DFT results

Within r²SCAN+rVV10, a single F adatom on monolayer MoTe<sub>2</sub> is found to have an adatom–Te bond length (shortest) at the most stable site of 2.07 Å, a perpendicular height over the clean surface's highest atom, in the most favorable site of 1.66 Å, a Bader charge at the most stable site of -0.71 e and a magnitude of the adatom's Hirshfeld magnetic moment (spin only) at the lowest-energy site of 0.13 Bohr magnetons.